Crystal	Symmetry	Case	Functional	Remark	Result
Ga5ReTi2	P4/mmm	(2 0 1) slab	RPBE	-	DFT (RPBE) adsorption energy for H* -0.42 eV
Al7Mn7Ni2	Pmm2	(1 2 2) slab, slab: large	RPBE	-	DFT (RPBE) adsorption energy for H* -0.64 eV; DFT (RPBE) adsorption energy for N* -0.63 eV; DFT-RPBE ΔΔE_ads(H − N) -0.01 eV
La6SnTe7	P-1	-	RPBE	-	DFT (RPBE) adsorption energy for H* 0.33 eV
CuGeTi	P-62m	(11-21) slab	RPBE	-	DFT (RPBE) adsorption energy for H* -0.79 eV; DFT (RPBE) adsorption energy for N* -1.76 eV; DFT-RPBE ΔΔE_ads(H − N) 0.97 eV
Mn3PbPd6	C2/m	(0 0 1) slab	RPBE	-	DFT (RPBE) adsorption energy for H* -0.21 eV
Hf4N5	I4/m	slab: large	RPBE	−0.24 eV on another face	DFT (RPBE) adsorption energy for H* 0.11 eV
BiSbSc2	P4/mmm	slab: large	RPBE	-	DFT (RPBE) adsorption energy for H* 0.65 eV; DFT-RPBE CO adsorption energy -0.56 eV; relative adsorption energy Ead(H) − Ead(CO) at the RPBE level 1.20 eV
Mo3NH3	P-3m1	(0001) surface	RPBE	-	DFT (RPBE) adsorption energy for H* -0.72 eV; relative adsorption energy Ead(H) − Ead(OH) at the RPBE level -1.65 eV